At the r2SCAN level, monoclinic ScB12H12 [C2/c, no. 15] shows a conduction-band mass along the layers of 2.0 m_e, an electron density-of-states effective mass of 7.6 m_e, an effective density of states in the conduction band at 300 K of 5.2e+20 cm^-3, an energy separation to the next conduction band of the same spin of 0.12 eV, a hole effective mass of 13 m_e and an in-plane hole effective mass of 9.6 m_e.
At the r²SCAN+rVV10 level, monoclinic Ge3F8 [P2_1/c, no. 14] shows a conduction-band mass along the layers of 0.78 m_e, an electron density-of-states effective mass of 2.3 m_e, an effective density of states in the conduction band at 300 K of 8.7e+19 cm^-3, a ΔE to next CB of 0.28 eV, a hole effective mass of 3.1 m_e and an in-plane hole effective mass of 2.5 m_e.
At the r²SCAN+rVV10 level, monoclinic KTaOI4 [C2, no. 5] shows a conduction-band mass along the layers of 1.1 m_e, an electron density-of-states effective mass of 2.1 m_e, an effective density of states in the conduction band at 300 K of 7.9e+19 cm^-3, a ΔE to next CB of 0.72 eV, a hole effective mass of 0.89 m_e and an in-plane hole effective mass of 0.64 m_e.
According to r²SCAN+rVV10, orthorhombic GdO(IO3) [Pca2_1, no. 29] has a conduction-band mass along the layers of 0.66 m_e, an electron density-of-states effective mass of 1.3 m_e, an effective density of states in the conduction band at 300 K of 3.7e+19 cm^-3, an energy separation to the next conduction band of the same spin of 0.18 eV, a hole effective mass of 2.5 m_e and an in-plane hole effective mass of 1.6 m_e.
At the r²SCAN+rVV10 level, TbHoCl6 [C2] shows a conduction-band mass along the layers of 1.3 m_e, an electron density-of-states effective mass of 1.8 m_e, an effective density of states in the conduction band at 300 K of 6.2e+19 cm^-3, a ΔE to next CB of 0.08 eV, a hole effective mass of 1.9 m_e and an in-plane hole effective mass of 4.7 m_e.
At the r²SCAN+U+rVV10 level, orthorhombic thallium nickel fluoride Tl3Ni2F7 [Cmmm, no. 65] shows a conduction-band mass along the layers of 0.48 m_e, an electron density-of-states effective mass of 0.62 m_e, an effective density of states in the conduction band at 300 K of 1.2e+19 cm^-3, an energy separation to the next conduction band of the same spin of 0.05 eV, a hole effective mass of 1.1 m_e and an in-plane hole effective mass of 0.76 m_e.
At the r²SCAN+rVV10 level, C2H8AgN2O4Re [P-1] shows a conduction-band mass along the layers of 10 m_e, an electron density-of-states effective mass of 7.5 m_e, an effective density of states in the conduction band at 300 K of 5.1e+20 cm^-3, a ΔE to next CB of 0.02 eV, a hole effective mass of 1.9 m_e and an in-plane hole effective mass of 1.3 m_e.
According to r²SCAN+rVV10, CuSbS2 [Pnma] has a conduction-band mass along the layers of 0.45 m_e, an electron density-of-states effective mass of 1.5 m_e, an effective density of states in the conduction band at 300 K of 4.7e+19 cm^-3, a ΔE to next CB of 0.00 eV, a hole effective mass of 1.3 m_e and an in-plane hole effective mass of 1.3 m_e.